We ran r2SCAN on Ge solute in tetragonal Ti2N (dititanium nitride) (space group P42/mnm) (element-rich limits at μ_i = μ_i(pure element) or where a vacancy formation energy reaches zero, other compounds neglected) (remark: this method missed its lab check; this route is in doubt) and found that its Q (V_Ti mechanism, equilibrium, Ti-rich, from the most stable site) is 7.48 eV and its Q (V_Ti mechanism, equilibrium, N-rich, from the most stable site) is 3.07 eV.